Crystal; Space group; Functional; Remark; ΔH_mix relative to Cu2SSe (P3m1) and Cu2TeSe (P3m1) [meV/atom]
Cu6Te2SSe3; No. 156; MACE-MPA-0 (machine-learned potential); doubtful: the cell and its end members may not have kept one structure; 7.655